DFT results

With HSE06+D3, we obtain for a two-dimensional structure of VOF3 (vanadium oxytrifluoride) (space group Cmc21, No. 36) (1 layer) a calculated Eg^dir of 5.227 eV.

Calculations on the (001) KTlCl4 surface (space group I41/a, No. 88) (15.1 Å film) with PBEsol+D3(BJ) yield a calculated Eg^dir of 2.481 eV.